Simulation summary

* Si dangling bond backed by two C and one N near the nitrided SiO<sub>2</sub>/4H-SiC(11-20) interface, 0.6 Å into the 4H-SiC from interface 1, total charge 0, reaction: Si• + H2O → Si-OH + H: LC-ωPBE (remark: one path at one site in one model; the bonds that change differ from those named; the reactants have a lower arrangement; not checked against measurements) forward activation energy 1.04 eV, energy of the final state relative to the initial state -0.28 eV
* O3≡Ge• dangling bond near the GeO<sub>2</sub>/Ge(110) interface, 2.0 Å into the amorphous GeO2 from interface 2, total charge 0, reaction: Ge• + H2 → Ge-H + H: HSE06 (remark: one path at one site in one model; not checked against measurements) forward activation energy 1.17 eV, reverse reaction barrier 0.06 eV, energy of the final state relative to the initial state 1.11 eV
* a regular Hf-O bond near the interface of HfO2 on Si(001), 1.7 Å into the amorphous HfO2 from interface 1, the upper (001) face of Si against HfO2, total charge 0, reaction: among the atoms of Hf-O + HF, a step that breaks Si-O, O-Hf, O-H and Hf-F and forms Si-F, O-H and O-Hf: r2SCAN (remark: one path at one site in one model; a more direct path may be much lower; an end point may not be fully relaxed; not checked against measurements) forward activation energy 2.43 eV, reverse reaction barrier 0.94 eV
* a regular Si-O bond near the interface of SiO2 on Si0.75Ge0.25(001) strained to Si, 0.8 Å into the amorphous SiO2 from interface 1, total charge 0, reaction: among the atoms of Si-O + HCl, a step that breaks Cl-H and forms Si-Cl and O-H: HSE06 (remark: one path at one site in one model; a more direct path may be much lower; not checked against measurements) forward activation energy 1.28 eV, reverse reaction barrier 0.10 eV
* a regular Si-O bond near the interface of Si4O5N2 on Si(001), 1.4 Å into the amorphous Si4O5N2 from interface 1, total charge 0, reaction: among the atoms of Si-O + HF, a step that breaks F-H and forms Si-F and O-H: HSE06 (remark: one path at one site in one model; a more direct path may be much lower; not checked against measurements) forward activation energy 1.82 eV, reverse reaction barrier 1.23 eV
* O dangling bond (backed by one Si) near the interface of SiO<sub>2</sub> on Si<sub>0.5</sub>Ge<sub>0.5</sub>(001) strained to Si, 5.3 Å into the amorphous SiO2 from interface 1, total charge 0, reaction: O-H → bare O + H on a nearby anion: HSE06 (remark: one path at one site in one model; not checked against measurements) forward activation energy 2.92 eV, reverse reaction barrier 0.44 eV, energy of the final state relative to the initial state 2.47 eV
* a regular Si-O bond near the interface of HfO2/SiO2 on Si(110), 1.0 Å into the amorphous SiO2 from interface 1, the upper (110) face of Si against SiO2, total charge 0, reaction: among the atoms of Si-O + HF, a step that breaks O-H and F-H and forms O-H, Si-F, O-Hf and Si-F: RPBE (remark: one path at one site in one model; a more direct path may be much lower; not checked against measurements) forward activation energy 0.87 eV, reverse reaction barrier 0.40 eV
* unsaturated Si bond on an Si atom bonded to one Ge, one O and one Si near the interface of HfO<sub>2</sub>/SiO<sub>2</sub> on Si<sub>0.75</sub>Ge<sub>0.25</sub>(001) with the in-plane lattice constant of Si, 0.6 Å into the Si0.75Ge0.25 from interface 1, the upper (001) face of Si0.75Ge0.25 against SiO2, total charge 0, reaction: Si-H + H2S → Si-SH + H2: HISS (remark: one path at one site in one model; the molecule starts bonded to another atom; an end point may not be fully relaxed; the reactants have a lower arrangement; not checked against measurements) forward activation energy 3.72 eV
* V_O near the a-HfO<sub>2</sub>/1L-WS<sub>2</sub> interface, 3.2 Å into the amorphous HfO2 from interface 1, total charge 0, reaction: among the atoms of the O vacancy + H2, a step that breaks Hf-H and forms Hf-H: HISS (remark: one path at one site in one model; a more direct path may be much lower; the start was held apart, and is no minimum; a doubtful saddle; no saddle lies above both ends; not checked against measurements) forward activation energy 0.00 eV
* Si•(O₂Si) dangling bond near the Si(111)/SiO<sub>2</sub> boundary, 1.4 Å into the amorphous SiO2 from interface 1, total charge 0, reaction: Si-H + HF → Si-F + H2: HISS (remark: one path at one site in one model; an end point may not be fully relaxed; not checked against measurements) forward activation energy 1.16 eV
* O vacancy near the interface of a SiO<sub>2</sub> layer on the polar faces of GaN, 5.5 Å into the amorphous SiO2 from interface 2, the N face, (000-1), of GaN against SiO2, total charge 0, reaction: Si-Si + H2 → Si-H + H-Si: r2SCAN+rVV10 (remark: one path at one site in one model; may include a change elsewhere in the stack; not checked against measurements) forward activation energy 1.89 eV, reverse reaction barrier 3.20 eV, energy of the final state relative to the initial state -1.31 eV
* an O vacancy near the interface of amorphous La2O3 on amorphous SiO2, 1.2 Å into the amorphous SiO2 from interface 1, total charge 0, reaction: Si-Si + a free H atom → Si• + H-Si, or a bridge of H: RPBE (remark: one path at one site in one model; may include a change elsewhere in the stack; the start is hardly a minimum; not checked against measurements) forward activation energy 0.11 eV, energy of the final state relative to the initial state -0.99 eV